crystal & space group & system & theory & remark & result \\
\hline
CuMgPd2 & P4/mmm & - & MS1 & doubtful & density of states within about 0.2 eV of the Fermi level 0.286 states/eV per atom \\
BaIn3Mg & I4mm & - & MS-B86bl & - & density of states within about 0.2 eV of the Fermi level 0.391 states/eV per atom \\
Al3Cu4Hf & P4/mmm & on the lattice of HfIr4Al3 & hybrid DFT (HSE06) & - & density of states within about 0.2 eV of the Fermi level 0.267 states/eV per atom \\
NbAg4 & I4/m & on the lattice of NbPd4 & DFT (PBEsol) & - & density of states within about 0.2 eV of the Fermi level 0.978 states/eV per atom \\
SrZn2AlSi & I4mm & - & hybrid DFT (HSE06) & - & density of states within about 0.2 eV of the Fermi level 0.190 states/eV per atom \\
Ge2IrPdSr & I-4m2 & - & DFT (PBEsol) & - & density of states within about 0.2 eV of the Fermi level 0.575 states/eV per atom; shear modulus (Hill average) 36.08 GPa; Young's modulus (Hill average) 95.36 GPa; elastic constant C11 147.6 GPa; elastic constant C12 39.80 GPa; elastic constant C13 76.74 GPa \\
ordered Ba0.5Sr0.5ZnSn & P-3m1 & - & r²SCAN+SOC & - & density of states within about 0.2 eV of the Fermi level 0.198 states/eV per atom \\
NiAuSn & I4/mmm & +1.5% uniaxial strain along [100] & rev-vdW-DF2 & - & density of states within about 0.2 eV of the Fermi level 0.672 states/eV per atom \\
Mo3N5Nb2 & P-6m2 & - & hybrid DFT (HSE06) & - & density of states within about 0.2 eV of the Fermi level 0.318 states/eV per atom \\
InO2Sn & R-3m & - & SOGGA & - & density of states within about 0.2 eV of the Fermi level 0.127 states/eV per atom \\
ordered Ni3Te1.5Se0.5 & R3 & - & DFT (r2SCAN) & - & density of states within about 0.2 eV of the Fermi level 0.373 states/eV per atom \\
NbW & Fd-3m & -2% uniaxial strain along [001] & rSCAN & - & density of states within about 0.2 eV of the Fermi level 0.619 states/eV per atom; mean Fermi velocity 7.538 10⁵ m/s; energy relative to the unstrained cell 6.684 meV/atom; uniaxial stress, positive in tension -6.251 GPa \\
hexagonal InNi3 & - & -2.4% uniaxial strain along [1-100] & DFT-LDA & - & density of states within about 0.2 eV of the Fermi level 1.153 states/eV per atom; spin polarisation near the Fermi level -38.44 %; largest spin moment on one atom 0.175 μB \\
Ti4GaGe & P-6m2 & - & DFT-LDA & - & density of states within about 0.2 eV of the Fermi level 0.988 states/eV per atom \\
Mn4BC & I422 & - & WC & - & density of states within about 0.2 eV of the Fermi level 1.122 states/eV per atom \\
BaHf2As2 & I4/mmm & - & r²SCAN+SOC & - & density of states within about 0.2 eV of the Fermi level 0.665 states/eV per atom \\
B2Ir & Pmmn & - & WC & - & density of states within about 0.2 eV of the Fermi level 0.272 states/eV per atom \\
In3As2S & P-3m1 & - & DFT-LDA & - & density of states within about 0.2 eV of the Fermi level 0.279 states/eV per atom \\
AlNi6Zr & P4/mmm & -3% biaxial strain in the (110) plane & DFT-LDA & - & density of states within about 0.2 eV of the Fermi level 0.669 states/eV per atom \\
C15 Co2Ti & - & +3.6% shear strain between [001] and [110] & DFT-LDA & - & density of states within about 0.2 eV of the Fermi level 1.401 states/eV per atom \\
SrAg5 & P6/mmm & on the lattice of SrMg5 & DFT (PBEsol) & - & density of states within about 0.2 eV of the Fermi level 0.408 states/eV per atom \\
Al2NiRh & Cmmm & - & DFT-LDA & - & density of states within about 0.2 eV of the Fermi level 0.529 states/eV per atom; mean Fermi velocity 5.115 10⁵ m/s \\
Fe2P-type CoNiP & - & - & hybrid DFT (HSE06) & doubtful: the k-mesh, or the interpolation on it, may be too coarse & density of states within about 0.2 eV of the Fermi level 0.258 states/eV per atom \\
Zr2TiMoN4 & I4/mmm & - & DFT (r2SCAN) & - & density of states within about 0.2 eV of the Fermi level 0.603 states/eV per atom \\